We ran DFT-r2SCAN on Ni at the Pt position (NiPt) (site 4 of 7) in Cu<sub>5</sub>Pt<sub>7</sub> (P4mm, no. 99) (14.3% Ni) and found that its DOS near E<sub>F</sub> (about ±0.4 eV) is 0.857 states/eV per atom, its spin polarization near the Fermi level is -14.78 %, its net magnetic moment of the simulation cell (spin only) is 1.506 Bohr magnetons and its maximum local spin moment is 0.860 Bohr magnetons.

When the (110) B2 NpTe surface (10.4 Å film) is calculated with DFT-r2SCAN, the DOS near E<sub>F</sub> (about ±0.2 eV) is 0.548 states/eV per atom, the spin polarization near the Fermi level is 68.45 % and the maximum local spin moment is 4.458 Bohr magnetons.